Simulation summary

Ru at the Σ7(321)[-111] symmetric tilt GB in fcc Cu, substituting for Cu, 4.18 solute atoms per nm²; DFT (PBEsol) (remark: the functionals differ on the solute's moment); magnetic moment of the Ru solute: 0.00 μB